DFT results

triclinic Mg2B2O5, holes in the valence band by r2SCAN + SOC (remark: The holes are so heavy that they may hop rather than move in bands, which the calculation assumes) → Seebeck coefficient (1e+18 cm⁻³ doping, 900 K) 822 uV/K, Seebeck coefficient (1e+19 cm⁻³ doping, 900 K) 624 uV/K, Seebeck coefficient (1e+20 cm⁻³ doping, 900 K) 425 uV/K, Seebeck coefficient (1e+21 cm⁻³ doping, 900 K) 226 uV/K
Pb3O4 (P42/mbc, no. 135), at 300 K by r²SCAN → Λ_median of heat-carrying phonons 18 nm, median velocity of the phonons responsible for heat conduction 1.7 km/s, median phonon scattering time for heat-carrying modes 10 ps